otherwise Cl-covered Si(001)-2×1, reaction SiCl4(g) → SiCl3* + Cl* (dissociative adsorption) at the two atoms of one dimer (bare Si and bare Si), 2.36 nm² cell
functional: HSE06-D3(BJ)//r²SCAN+rVV10 with a ωB97M-V cluster correction
remark: not checked against measurements
reactant adsorption energy (negative if bound): -0.63 eV
reaction energy ΔE (separated reactants → product): -2.19 eV

α-cristobalite SiO2(101) with 4.9 single silanols per nm², reaction O-SiMe3* + N2O → O-SiMe2(OMe)* + N2 (oxidant's insertion; following O-H* + SiMe3(NMe2) → O-SiMe3* + HNMe2; the grafted Si is bonded to one O of the surface), 1.63 nm² cell
functional: ωB97M-V//r²SCAN+rVV10 with a CCSD(T) cluster correction
remark: not checked against measurements
adsorption energy before reaction (negative if bound): -0.33 eV
overall reaction energy, from separated reactants to separated products: -3.63 eV
reaction energy from separated reactants to adsorbed products, before desorption: -3.79 eV
ΔE_des of the gaseous product: 0.16 eV